First-principles data

Q: What does PBEsol give for AlTiNb$_{2}$C$_{2}$ [P6$_{3}$mc]?
A: The elastic constant C33 is 319.8 GPa, the elastic constant C44 is 151.2 GPa, the Poisson's ratio (Hill average) is 0.202, the longitudinal speed of sound in a polycrystal is 7.947 km/s, the transverse speed of sound in a polycrystal is 4.856 km/s and the elastic Debye temperature is 678.4 K.

Task: estimate the PBEsol result for K5PS [P4/mmm].
Answer: elastic constant C33 27.32 GPa, elastic constant C44 14.16 GPa, Poisson's ratio (Hill average) 0.243, longitudinal speed of sound in a polycrystal 4.156 km/s, transverse speed of sound in a polycrystal 2.422 km/s and elastic Debye temperature 253.3 K

Q: What does PBEsol give for Ti2TaCu6 [P6/mmm]?
A: The elastic constant C33 is 307.9 GPa, the elastic constant C44 is 51.44 GPa, the Poisson's ratio (Hill average) is 0.303, the longitudinal speed of sound in a polycrystal is 5.380 km/s, the transverse speed of sound in a polycrystal is 2.862 km/s and the elastic Debye temperature is 405.3 K.

Q: What does PBEsol give for MoTi$_{5}$CN$_{5}$ [P3m1]?
A: The elastic constant C33 is 506.8 GPa, the elastic constant C44 is 219.6 GPa, the Poisson's ratio (Hill average) is 0.249, the longitudinal speed of sound in a polycrystal is 9.496 km/s, the transverse speed of sound in a polycrystal is 5.492 km/s and the elastic Debye temperature is 857.8 K.